Compound & Space group & Theory & Result \\
\hline
Mo$_{3}$Mn$_{8}$Ir & P3m1, No. 156 & r²SCAN & plasma frequency 1.42 eV; rms Fermi velocity 1.15 ×10⁵ m/s; resistivity times mean free path 30.5 ×10⁻¹⁶ Ω m²; lowest plasma frequency 0.97 eV; highest plasma frequency 1.60 eV; resistivity times mean free path along best axis 24.8 ×10⁻¹⁶ Ω m² \\
V$_{2}$MoTe$_{6}$ & C2/m, No. 12 & r²SCAN+rVV10 & formation energy -0.35 eV per atom \\
Y$_{2}$AuZn$_{16}$ & R3m, No. 160 & r²SCAN & nearest neighbours (Zn–Zn) 2.52 Å; nearest neighbours (Au–Zn) 2.67 Å; nearest neighbours (Y–Zn) 3.05 Å; nearest neighbours (Y–Au) 3.07 Å \\
Pd$_{4}$AgAu$_{5}$ & P4/mmm, No. 123 & r²SCAN & interband ε2 (0.5 eV) 22; interband ε2 (0.75 eV) 32; interband ε2 (1 eV) 39; interband ε2 (1.25 eV) 34; interband ε2 (1.5 eV) 23; interband ε2 (2 eV) 15 \\